DFT results

monoclinic Ga₂Te₂S (space group Cc) by DFT (LDA) (remark: doubtful: it includes the strain energy of another functional's geometry) → energy relative to the composition-weighted average of Ga₂S₃ and Ga₂Te₃ in their Cc forms 27.05 meV per atom